Computed values

formula & symmetry & method & mixing energy relative to Na$_4$Ag$_2$SbBi and K$_4$Ag$_2$SbBi in the Amm2 structure [meV atom⁻¹] \\
\hline
KNa$_3$Ag$_2$SbBi & Pm, no. 6 & r2SCAN meta-GGA & 18.39 \\